Computed values

Q: What does r²SCAN + SOC give for p-type transport in La4O12Ti3 (space group R-3)?
A: The Seebeck coefficient at 600 K (doping 1e+18 per cm³) is 785 μV/K, the Seebeck coefficient at 600 K (doping 1e+19 per cm³) is 587 μV/K, the Seebeck coefficient at 600 K (doping 1e+20 per cm³) is 389 μV/K and the Seebeck coefficient at 600 K (doping 1e+21 per cm³) is 195 μV/K.

Q: What does r²SCAN + SOC give for p-type transport in HfSiO4 (hafnium(IV) silicate) (space group I41/amd)?
A: The Seebeck coefficient at 600 K (doping 1e+18 per cm³) is 746 μV/K, the Seebeck coefficient at 600 K (doping 1e+19 per cm³) is 548 μV/K, the Seebeck coefficient at 600 K (doping 1e+20 per cm³) is 353 μV/K and the Seebeck coefficient at 600 K (doping 1e+21 per cm³) is 181 μV/K.

Task: estimate the HSE06 + SOC result for p-type transport in MoS4Se4W3 (space group P3m1).
Answer: Seebeck coefficient at 600 K (doping 1e+18 per cm³) 479 μV/K, Seebeck coefficient at 600 K (doping 1e+19 per cm³) 283 μV/K, Seebeck coefficient at 600 K (doping 1e+20 per cm³) 117 μV/K and Seebeck coefficient at 600 K (doping 1e+21 per cm³) 59 μV/K

Task: estimate the HSE06 + SOC result for p-type transport in Hg2MgTe3 (space group Cc).
Answer: Seebeck coefficient at 600 K (doping 1e+18 per cm³) 559 μV/K, Seebeck coefficient at 600 K (doping 1e+19 per cm³) 363 μV/K, Seebeck coefficient at 600 K (doping 1e+20 per cm³) 179 μV/K and Seebeck coefficient at 600 K (doping 1e+21 per cm³) 61 μV/K

Task: estimate the HSE06 + SOC result for conduction electrons in HgS2Zn (space group I-42d).
Answer: Seebeck coefficient at 600 K (doping 1e+18 per cm³) -340 μV/K, Seebeck coefficient at 600 K (doping 1e+19 per cm³) -160 μV/K and Seebeck coefficient at 600 K (doping 1e+20 per cm³) -50 μV/K

Q: What does r²SCAN + SOC give for conduction electrons in sodalite-type Mg4N12P6S?
A: The Seebeck coefficient at 600 K (doping 1e+18 per cm³) is -492 μV/K, the Seebeck coefficient at 600 K (doping 1e+19 per cm³) is -296 μV/K and the Seebeck coefficient at 600 K (doping 1e+20 per cm³) is -123 μV/K.

Task: estimate the r²SCAN + SOC result for conduction electrons in Ba3S4SnTe (space group Cmcm).
Answer: Seebeck coefficient at 600 K (doping 1e+18 per cm³) -544 μV/K, Seebeck coefficient at 600 K (doping 1e+19 per cm³) -348 μV/K, Seebeck coefficient at 600 K (doping 1e+20 per cm³) -169 μV/K and Seebeck coefficient at 600 K (doping 1e+21 per cm³) -53 μV/K

Task: estimate the r²SCAN + SOC result for holes in stannite Cu2HgSnSe4 (space group I-42m) (remark: The undoped crystal's own electrons and holes change the coefficient by 10 μV/K or more up to 10¹⁹ per cm³ at 300 K, up to 10²⁰ at 600 K and up to 10²⁰ at 900 K, and the second set's often at heavier doping and lower temperature too. Those values, of which some even have their sign reversed, hang on the gap, and on giving electrons and holes the same relaxation time. r2SCAN can close a real gap).
Answer: Seebeck coefficient at 600 K (doping 1e+18 per cm³) -70 μV/K, Seebeck coefficient at 600 K (doping 1e+19 per cm³) -32 μV/K, Seebeck coefficient at 600 K (doping 1e+20 per cm³) 187 μV/K and Seebeck coefficient at 600 K (doping 1e+21 per cm³) 110 μV/K

Q: What does r²SCAN + SOC give for p-type transport in H-phase CSTi2 (remark: The undoped crystal's own electrons and holes change the coefficient by 10 μV/K or more up to 10²¹ per cm³ at 300 K, up to 10²¹ at 600 K and up to 10²¹ at 900 K, and the second set's often at heavier doping and lower temperature too. Those values, of which some even have their sign reversed, hang on the overlap, and on giving electrons and holes the same relaxation time. r2SCAN can close a real gap)?
A: The Seebeck coefficient at 600 K (doping 1e+18 per cm³) is -29 μV/K, the Seebeck coefficient at 600 K (doping 1e+19 per cm³) is -29 μV/K, the Seebeck coefficient at 600 K (doping 1e+20 per cm³) is -27 μV/K and the Seebeck coefficient at 600 K (doping 1e+21 per cm³) is -10 μV/K.

Task: estimate the HSE06 + SOC result for conduction electrons in CsH5N2 (space group Pnma).
Answer: Seebeck coefficient at 600 K (doping 1e+18 per cm³) -471 μV/K, Seebeck coefficient at 600 K (doping 1e+19 per cm³) -276 μV/K and Seebeck coefficient at 600 K (doping 1e+20 per cm³) -109 μV/K

Task: estimate the r²SCAN + SOC result for p-type transport in ZnC4N2H4I2 (space group P21/m).
Answer: Seebeck coefficient at 600 K (doping 1e+18 per cm³) 746 μV/K, Seebeck coefficient at 600 K (doping 1e+19 per cm³) 548 μV/K, Seebeck coefficient at 600 K (doping 1e+20 per cm³) 349 μV/K and Seebeck coefficient at 600 K (doping 1e+21 per cm³) 148 μV/K

Q: What does HSE06 + SOC give for conduction electrons in CsO8P2Ta (space group C2/m)?
A: The Seebeck coefficient at 600 K (doping 1e+18 per cm³) is -668 μV/K, the Seebeck coefficient at 600 K (doping 1e+19 per cm³) is -470 μV/K, the Seebeck coefficient at 600 K (doping 1e+20 per cm³) is -275 μV/K and the Seebeck coefficient at 600 K (doping 1e+21 per cm³) is -112 μV/K.

Q: What does r²SCAN + SOC give for electrons in LiBiF4 (space group I41/a) (remark: The electrons are so heavy that they may hop rather than move in bands, which the calculation assumes)?
A: The Seebeck coefficient at 600 K (doping 1e+18 per cm³) is -811 μV/K, the Seebeck coefficient at 600 K (doping 1e+19 per cm³) is -612 μV/K, the Seebeck coefficient at 600 K (doping 1e+20 per cm³) is -414 μV/K and the Seebeck coefficient at 600 K (doping 1e+21 per cm³) is -213 μV/K.

Q: What does HSE06 + SOC give for conduction electrons in BaH4Mg (space group Cmcm)?
A: The Seebeck coefficient at 600 K (doping 1e+18 per cm³) is -626 μV/K, the Seebeck coefficient at 600 K (doping 1e+19 per cm³) is -429 μV/K, the Seebeck coefficient at 600 K (doping 1e+20 per cm³) is -241 μV/K and the Seebeck coefficient at 600 K (doping 1e+21 per cm³) is -102 μV/K.

Q: What does HSE06 + SOC give for electrons in LiSbF4 (space group P213)?
A: The Seebeck coefficient at 600 K (doping 1e+18 per cm³) is -802 μV/K, the Seebeck coefficient at 600 K (doping 1e+19 per cm³) is -604 μV/K, the Seebeck coefficient at 600 K (doping 1e+20 per cm³) is -405 μV/K and the Seebeck coefficient at 600 K (doping 1e+21 per cm³) is -204 μV/K.

Q: What does r²SCAN + SOC give for conduction electrons in GaNb3O9 (space group Pmc21)?
A: The Seebeck coefficient at 600 K (doping 1e+18 per cm³) is -713 μV/K, the Seebeck coefficient at 600 K (doping 1e+19 per cm³) is -515 μV/K, the Seebeck coefficient at 600 K (doping 1e+20 per cm³) is -319 μV/K and the Seebeck coefficient at 600 K (doping 1e+21 per cm³) is -135 μV/K.